DFT results

| crystal | case | theory | remark | quadrupole coupling C_Q of ⁷¹Ga [MHz] | field-gradient asymmetry η |
|---|---|---|---|---|---|
| amorphous InGaZnO4 | Ga atom (bonded to 4 O; 3.24 Å from the defect) at an O vacancy holding one H (charge -1; as H on metal; the missing O was bonded to 2 Ga and 1 Zn; nearest metals Zn at 1.6 Å, Ga at 1.8 Å, Ga at 1.9 Å, Zn at 3.2 Å and In at 3.3 Å) | DFT (r2SCAN) | such values missed their lab check; a learned potential made the glass; it may ionize in a larger cell; metals trap two of the electrons, and in HSE06 such forms are almost never as stable as charge +1 | 19.9 | 0.24 |